DFT results

Cd14GeTe16 (P1), (01-1) surface
functional: r2SCAN+rVV10
remark: may be polar
γ_surf: 0.42 J m-2

BeGa2O4 (Pnma)
functional: hybrid DFT (HSE06)
calculated energy band gap: 5.40 eV

(100)-oriented NaZr2N3 surface (I4/mmm)
functional: DFT (r2SCAN)
γ_surf: 1.14 J m-2

(001)-oriented BeInAlSiP4 surface (I-4)
functional: DFT (r2SCAN)
remark: may be polar
γ_surf: 1.24 J m-2

ordered Na0.5Li1.5S (P21/m)
functional: DFT (r2SCAN)
volume: 15.8 A^3/atom

TiH6C2P2O6 (P63)
functional: r2SCAN+rVV10
magnetic moment per atom: 0.00 μ_B/atom

RbLiSc2O4 (P63/mmc), (0001) surface
functional: band alignment in G0W0 (on r2SCAN's bands)
G₀W₀ ionization energy (IE) of the lowest-energy facet: 2.45 eV
electron affinity χ at the G_0W_0 level: -3.68 eV

ordered ZrTe0.25Se1.75 (P3m1)
functional: r2SCAN+rVV10
magnetic moment per atom: 0.00 μ_B/atom